Computed values

Task: estimate the CCSD(T)//ωB97X-D3(BJ) result for the gas-phase dissociation Me2S2 → CH3SSCH2 + H (parent molecule: dimethyl disulfide) (remark: not checked against measurements).
Answer: bond dissociation energy at 0 K 4.05 eV